First-principles data

r2SCAN predicts that Ac1 Fe7 Mg1 S32 Sc15 (R3m, #160) has a ρ_calc of 3.27 g/cm3, a signed distance to the hull of all other phases (positive above) of 55 meV/atom and a cohesion energy of 5.18 eV per atom.
DD-RSH-CAM with spin-orbit coupling gives MgCdGe2N4 (Pc) a computed electronic band gap of 3.67 eV.
r2SCAN+U+rVV10 gives Ca2 F6 Ni1 (P-3, #147) a volume of 11.3 A^3/atom.
r2SCAN gives As1 C2 Ti3 (R-3m, #166) a computed electronic band gap of 0.00 eV.